Simulation summary

Within LAK on r2SCAN geometries, an O atom (bonded to 3 Ga; 2.89 Å from the defect) at an O vacancy with one H 3.6 Å away (charge -1; as H on metal; the missing O was bonded to 2 In and 1 Ga; the metals nearest to the vacant site are Zn at 1.5 Å, In at 1.9 Å, Zn at 2.1 Å, Zn at 2.6 Å and Ga at 3.0 Å) in a-InGaZnO4 obtained at a quenching rate of 270 K ps⁻¹ (remark: such values missed their lab check; a learned potential made the glass; metals trap two of the electrons, and in HSE06 such forms are almost never as stable as charge +1; includes a lasting rearrangement of the glass; the sign means little, as η is near 1) is found to have a ¹⁷O QCC (C_Q) of -3.80 MHz. cation-codoped polar orthorhombic ZrO2 containing Zn (6.25% of cation sites) and W (6.25% of cation sites) (zero external stress, random alloy modelled by one Zr28Zn2W2O64 SQS) was studied in r2SCAN+rVV10 (remark: not checked against measurements), where its ⟨ε∞⟩ equals 5.16. Si on P's site at the In core of the 90° Shockley partial in InP (F-43m) (Burgers vector 1/6⟨112⟩, line along ⟨110⟩, glide plane (111), core structure: glide set, with the double-period reconstruction, one defect per 16.7 Å of line) was studied in HSE06 on r2SCAN geometries (remark: the same calculation in r2SCAN missed its lab check in Si; includes the potential of a charged line, which depends on the cell), where its defect–dislocation interaction energy, attraction counted as positive, Fermi energy 0.82 eV above the valence band edge equals 0.80 eV and its defect–dislocation interaction energy, attraction counted as positive, Fermi energy 1.35 eV above the valence band edge equals 0.26 eV. Within BEEF-vdW on rescaled rev-vdW-DF2 geometries, F at a subsurface interstitial site of Si-terminated tetragonal WSi2(112) (F adlayer at 9.7 at./nm² (8 at./cell), most weakly held atom buried at its energetically preferred site no more than 2.15 Å down, rest of the layer still on the surface) (remark: the same calculation in rev-vdW-DF2 missed its lab check on pure metals; a host atom moved far off its site; metastable, as a structure with a displaced host atom lies lower; reference state: metastable, as a structure with another adatom moved lies lower) is found to have an energy relative to the adsorbed state F* of 3.05 eV. Within PBEsol on HSE06 geometries, Os on the Hf site (Os(Hf)) in monoclinic hafnium oxide (P2_1/c) (charge 0, spin 1, about C1 symmetry, nucleus: Hf with 7 O at 2.04 to 2.22 Å, 3.17 Å from the atom with the most spin) is found to have a N↑ − N↓ in the atom's Voronoi cell of 0.004 electrons. polar orthorhombic (Pca21) HfO2 with Y on 12.5% of the cation sites and compensating vacancies on 3.12% of the O sites ((001) film at -2% biaxial strain, one quasi-random Hf28Y4O62 cell) was studied in GGA-PBEsol (remark: not checked against measurements), where its unit-cell dimension a equals 5.134 Å, its unit-cell parameter b equals 4.954 Å and its c equals 5.175 Å. Within r2SCAN+rVV10 on rescaled rev-vdW-DF2 geometries, the Zn_Ni defect at a site 5.2 Å under the (100) surface of ferromagnetically ordered Ni (remark: the same calculation in rev-vdW-DF2 missed its lab check on pure metals) is found to have a reaction energy for substituting Zn for Ni, consuming solid Zn and forming ferromagnetic solid Ni of -0.41 eV. N_O + H near the interface of amorphous Al2O3 on amorphous InGaZn4O7 (0.3 angstroms inside the Al2O3 (amorphous) from interface 1) was studied in HSE06 hybrid DFT (remark: one site in one model; a metastable level; the glass itself may hold the carrier; includes a wider rearrangement of the stack; an unsure charge correction; this method missed its lab check), where its E(+5/+4) − EV, with EV of amorphous InGaZn4O7 equals 0.58 eV and its E(+4/+3) − EV, with EV of amorphous InGaZn4O7 equals 0.72 eV. Within r2SCAN meta-GGA, a Zn atom (bonded to 3 O; 3.96 Å from the defect) at interstitial H (charge -1; as a hydroxyl; nearest metals Zn at 2.5 Å, In at 2.6 Å, Zn at 2.9 Å, In at 2.9 Å and Zn at 3.4 Å) in In-Ga-Zn oxide (amorphous, 1:1:4 metal atomic ratio) (remark: such values missed their lab check; a learned potential made the glass; metals trap two of the electrons, and in HSE06 such forms are almost never as stable as charge +1; includes a lasting rearrangement of the glass) is found to have a ⁶⁷Zn quadrupole coupling constant (C_Q) of 60.2 MHz and an EFG asymmetry parameter η of 0.43. Within rev-vdW-DF2, Ta on one N site 2.4 Å below the N-terminated ε-TaN(10-11) surface (tantalum relaxes away from the ideal site) (remark: this method missed its lab check on pure metals; metastable, as a structure with a displaced host atom lies over 1 eV lower; reference state: metastable, as a structure with a displaced host atom lies over 1 eV lower) is found to have an impurity segregation energy, E(this site) − E(same site type 4.8 Å deep) of -2.13 eV. Within r2SCAN meta-GGA, cation-codoped polar orthorhombic ZrO2 containing La (6.25% of cation sites) and Ta (6.25% of cation sites) ((001) epitaxial film, biaxial strain of 0%, alloy modelled by one Zr28La2Ta2O64 SQS, spatially uniform switching by oxygen transit through the metal planes, via Pbcm) (remark: not checked against measurements) is found to have a ΔEsw (switching barrier) of 136.6 meV per formula unit, an energy of the switched state referenced to the as-built state, dopants staying on the same sites of -0.4 meV per formula unit and a spontaneous polarization Ps (half the switched charge along c) of 69.5 μC/cm2. *Ir(CH2CHCH2)3 → *Ir(CH2CHCH2)2(CH2CCH2) + *H on CH2CHCH2*-precovered Ir(111), 1.9 CH2CHCH2* nm⁻² (cell cross-section 1.61 nm^2) was studied in r2SCAN+rVV10//rev-vdW-DF2 (remark: the same calculation in rev-vdW-DF2 missed its lab check on clean surfaces' barriers), where its Ea from the adsorbed reactant equals 0.31 eV. The Li–S complex (Li(Zn)–S(O)) in zincite (zinc oxide) (q = 0, S = 1/2, approximate Cs symmetry) was studied in PBEsol on HSE06 geometries (remark: this charge is never the stable one), where its total net spin on lithium atoms equals 0.01 electrons, its total net spin on oxygen atoms equals 0.53 electrons, its total net spin on sulfur atoms equals 0.30 electrons and its total net spin on zinc atoms equals 0.15 electrons. a rearranged configuration of clean monoclinic ZrO2(001) after HF adsorption at 16.8 molecules/nm² (1.07 nm^2 surface supercell) was studied in r2SCAN+rVV10 (remark: a rebuilt layer, which a real surface needn't reach), where its number of broken back bonds per cell equals 14. Within r2SCAN meta-GGA, an O atom (bonded to 1 In and 2 Ga; 3.07 Å from the defect) at an O vacancy (charge 0; the missing O was bonded to 3 Ga; nearest metals Ga at 1.7 Å, Ga at 2.2 Å, Ga at 2.2 Å, Ga at 3.4 Å and Ga at 3.5 Å) in amorphous oxide of In and Ga in the atomic ratio 1:5 (remark: not checked against measurements; a learned potential made the glass; includes a lasting rearrangement of the glass; with the core hole its sign may differ) is found to have an initial-state oxygen 1s core-electron binding energy minus its mean value in the film without defects of -0.51 eV and a defect-induced initial-state shift in the O 1s binding energy of the same atom of 0.35 eV. Within harmonic transition-state theory on r2SCAN+rVV10//rev-vdW-DF2, CHCCHCC* → CHCC* + CHC* on the (110) face of CoAl, Al/Co-terminated, with 6.6 O nm⁻² preadsorbed (cell cross-section 0.91 nm^2) (remark: the same calculation in rev-vdW-DF2 missed its lab check on clean surfaces' barriers; the energy of spin polarization is rev-vdW-DF2's; the layer rearranges into a higher form than its reference, and a lower one may exist; the barrier may be far too high, as the top wasn't joined to the reactant; no saddle, as the path falls straight to the products; the slab's lower magnetic state isn't used) is found to have a common logarithm of the rate constant of the back reaction in s⁻¹ per site, at 300 °C and unit coverages of -4.5.